First-principles data

Hg3SeTe2 (P-3m1, #164)
functional: r2SCAN
remark: doubtful
density of states within about 0.2 eV of the Fermi level: 0.455 states/eV per atom

β-RuNb
functional: LDA
density of states within about 0.2 eV of the Fermi level: 1.494 states/eV per atom
mean Fermi velocity: 3.527 10⁵ m/s

BiNbN2Cl2 (Cmmm)
functional: SCAN
remark: doubtful: the k-mesh, or the interpolation on it, may be too coarse
density of states within about 0.2 eV of the Fermi level: 0.185 states/eV per atom

Nb2AlC MAX phase (P63/mmc)
functional: PBEsol
density of states within about 0.2 eV of the Fermi level: 0.396 states/eV per atom

AgAl3 (C2/m, #12), P-1 starting geometry
functional: PBE
density of states within about 0.2 eV of the Fermi level: 0.368 states/eV per atom

VWO5 (I4mm, #107), at the lattice parameters of HfWO5
functional: WC
density of states within about 0.2 eV of the Fermi level: 0.342 states/eV per atom
spin polarisation near the Fermi level: 82.56 %
largest spin moment on one atom: 0.898 μB

CuCdPb2O4 (P4mm)
functional: TPSS
density of states within about 0.2 eV of the Fermi level: 0.242 states/eV per atom

In (I4/mmm), at 3 GPa
functional: r2SCAN
remark: doubtful
density of states within about 0.2 eV of the Fermi level: 0.412 states/eV per atom
mean Fermi velocity: 16.05 10⁵ m/s

VSi (Amm2, #38), uniaxial strain ∥ [001]: -1%
functional: PBE
density of states within about 0.2 eV of the Fermi level: 0.561 states/eV per atom
mean Fermi velocity: 4.347 10⁵ m/s

Rh3Al4 (Cm, #8)
functional: r2SCAN
density of states within about 0.2 eV of the Fermi level: 0.349 states/eV per atom

W4Nb3 (C2/m, #12)
functional: r2SCAN
density of states within about 0.2 eV of the Fermi level: 0.468 states/eV per atom

CoFeN2 (P-4m2), +0.8% biaxial strain in the (001) plane
functional: PBE
density of states within about 0.2 eV of the Fermi level: 0.638 states/eV per atom
mean Fermi velocity: 3.317 10⁵ m/s
energy relative to the unstrained cell: 1.158 meV/atom
mean in-plane stress, positive in tension: 2.098 GPa

Hg5SeTe4 (I4/mmm, #139), at the lattice parameters of Pb5SeTe4
functional: revTPSS
density of states within about 0.2 eV of the Fermi level: 0.753 states/eV per atom

LaLi (Pm-3m, #221), at the lattice parameters of LaMg
functional: r2SCAN
density of states within about 0.2 eV of the Fermi level: 1.530 states/eV per atom
mean Fermi velocity: 3.382 10⁵ m/s

Na2Re2AsP (P4mm, #99), (001) in-plane biaxial strain of +1.5%
functional: r2SCAN
density of states within about 0.2 eV of the Fermi level: 0.481 states/eV per atom

CoCu (P-6m2, #187)
functional: WC
density of states within about 0.2 eV of the Fermi level: 1.023 states/eV per atom
mean Fermi velocity: 3.178 10⁵ m/s
spin polarisation near the Fermi level: -65.84 %
largest spin moment on one atom: 1.633 μB

PtIrAl (P3m1, #156), at the lattice parameters of PtCuAl
functional: r2SCAN+rVV10
density of states within about 0.2 eV of the Fermi level: 0.335 states/eV per atom
mean Fermi velocity: 7.758 10⁵ m/s

HfTi3Si4 (Pm, #6), uniaxial strain ∥ [001]: -1.2%
functional: PBE
density of states within about 0.2 eV of the Fermi level: 0.281 states/eV per atom

MoReS4 (P-6m2, #187)
functional: r2SCAN+rVV10
density of states within about 0.2 eV of the Fermi level: 0.547 states/eV per atom

Ag3Cu3Sn2 (Pmm2, #25), (001) in-plane biaxial strain of -0.75%
functional: PBEsol
density of states within about 0.2 eV of the Fermi level: 0.269 states/eV per atom
energy relative to the unstrained cell: 0.717 meV/atom
mean in-plane stress, positive in tension: -0.856 GPa

FeCoNi (P3m1)
functional: PBEsol
density of states within about 0.2 eV of the Fermi level: 1.017 states/eV per atom
mean Fermi velocity: 2.617 10⁵ m/s
spin polarisation near the Fermi level: -68.79 %
largest spin moment on one atom: 2.656 μB

CaLaPd4Ge4 (C2/m), +3% uniaxial strain along [010], other dimensions held
functional: PBE
density of states within about 0.2 eV of the Fermi level: 0.521 states/eV per atom

In4Sn (C2/m, #12), (001) in-plane biaxial strain of -1.5%
functional: PBE
density of states within about 0.2 eV of the Fermi level: 0.456 states/eV per atom
mean in-plane stress, positive in tension: -1.002 GPa

PdNiSi2 (Pmn21, #31)
functional: r2SCAN
density of states within about 0.2 eV of the Fermi level: 0.276 states/eV per atom